Task: estimate the r2SCAN result for a (100) film of ZrAgAl (about 11 Å thick, with Pd for the outermost Ag).
Answer: work function 3.88 eV

Task: estimate the PBEsol result for the (100) face of Ti-Ta-Nb compound TiTaNb (I4mm) (slab thickness = 8.2 Å).
Answer: work function 3.67 eV

Q: What does PBEsol give for the (100) face of SFRO (I4/m) (slab thickness = 5.5 Å) (remark: doubtful)?
A: The work function is 3.77 eV.

Task: estimate the r²SCAN+D3(BJ) result for the (010) face of Sc₆Se₅S (C2/m) (slab thickness = 11.4 Å).
Answer: work function 2.98 eV